At the r²SCAN level, trigonal Ti₇Si₃N₉ [P3m1] shows a crystal density of 4.55 g/cc, a decomposition energy (negative if stable) of 87 meV per atom, an E_coh per atom of 6.31 eV/atom and a N(EF) of 0.33 per eV per atom.
According to HSE06, rhombohedral Bi₂TlRbSe₄ [R3̄m] has a calculated direct gap Eg^dir of 0.97 eV.
At the r²SCAN level, monoclinic Zn₂₄S₂₃ [Cm] shows a heat of formation of -0.92 eV/atom.
According to r²SCAN, rhombohedral CaGeF₆ [R3̄] has a crystal density of 3.28 g/cc, a decomposition energy (negative if stable) of -38 meV per atom and an E_coh per atom of 4.71 eV/atom.